Simulation summary

| Formula | Space group | System | Functional | Remark | Result |
|---|---|---|---|---|---|
| Hg4ZnSe2Te3 | #160 | -1% biaxial strain in the (11-20) plane | GAM | - | lowest zone-center optical phonon frequency (negative if imaginary) 15.69 cm-1 |
| Ti3Pt4 | #139 | -1.6% uniaxial strain along [100] | MEAM (force field) | - | elastic strain energy 0.461 meV per atom; stress along the uniaxial loading direction (positive for tension) -0.513 GPa |
| ScAg2Ga | P4/mmm | - | GGA-PBEsol | without LO-TO splitting | top zone-centre optical mode 218 cm-1 |
| LuTaS4 | #15 | - | GGA-PBEsol | - | lowest zone-center optical phonon frequency (negative if imaginary) 69.69 cm-1 |
| In5GaAs3PSb2 | #1 | +2.4% biaxial strain in the (010) plane | r²SCAN | - | elastic strain energy 7.423 meV per atom; direction-averaged in-plane stress σip (positive for tension) 1.701 GPa |
| Ca2Mg2AsS2Cl | #44 | - | r2SCAN+D3(BJ)-ATM | doubtful: it includes the strain energy of another functional's geometry | formation energy per atom -1.82 eV per atom |
| Cd4HgSeTe4 | I-4m2 | - | r²SCAN | - | volume per atom 33.9 A^3/atom |
| Ba3SrNb2O9 | P-3m1 | +1% uniaxial strain along [11-20] | HSE | - | theoretical bandgap energy 4.41 eV |
| γ'-MoC | #194 | - | r2SCAN-L | - | volume per atom 10.5 A^3/atom |
| CdCoS2 | P-4m2 | - | rVV10 | not the ground state | lowest zone-center optical phonon frequency (negative if imaginary) 69.26 cm-1 |
| LaAu4Zn | #216 | - | HISS | - | theoretical bandgap energy 0.00 eV |
| Ti4C3 | #65 | - | r²SCAN | - | electron-phonon coupling parameter 0.323; electronic mean free path ℓ at 300 K 6.907 nm |